Q: What does HSE06+D3(BJ)//r2SCAN+rVV10 give for monolayer WS2 under 1.5% of biaxial tension (remark: a thin slab's edges, which may be those of its other face)?
A: The valence band maximum relative to the vacuum level is -6.06 eV and the conduction band minimum relative to the vacuum level is -4.08 eV.